Calculated properties

MgYIr4 (F-43m) / HSE / calculated bandgap: 0.00 eV
Mg2ZnO3 (I4/mmm), uniaxially strained by -1.2% along [110] / HLE17 / calculated bandgap: 3.74 eV
RbCoF6 (R-3m) / r²SCAN / calculated bandgap: 0.49 eV
HgO (I4/m), on the lattice of CdO / HSE / calculated bandgap: 1.91 eV; vs measured: unstrained HgO (montroydite, Pnma): band gap 1.9 eV
Nb5Ru (P4/mmm), +1.6% uniaxial strain along [100] / GGA-PBEsol / calculated bandgap: 0.00 eV
Al2WO6 (P-31m), 2.5 GPa / B3PW91 / calculated bandgap: 4.14 eV
Fr2CaH4 (I4/mmm) / DD-r²SCANH / calculated bandgap: 5.06 eV
AlB5P5As (Pm), uniaxially strained by +2% along [010] / HISS / calculated bandgap: 1.04 eV
Ti2Ga (I4/mmm) / rSCAN / calculated bandgap: 0.00 eV
Hf3S2Se2Te2 (C2/m) / r²SCAN+D3(BJ) / calculated bandgap: 0.00 eV
Ba2Cd (C2/m) / HISS / calculated bandgap: 0.00 eV
Ti2RuCu (P4/mmm) / GGA-PBEsol / calculated bandgap: 0.00 eV
chalcopyrite ZnSnN2 / evGW0@r²SCAN / calculated bandgap: 0.97 eV
SnSi5 (I-4m2), uniaxially strained by +2.4% along [110] / HSE / calculated bandgap: 0.79 eV
BaCaPBr (R3m) / WC+SOC / calculated bandgap: 1.32 eV
PbZnS2 (Pmn2_1), constrained to the HgZnS2 lattice / HSE (remark: doubtful: a control may not isolate what it is meant to, or may not be quite as described) / calculated bandgap: 1.60 eV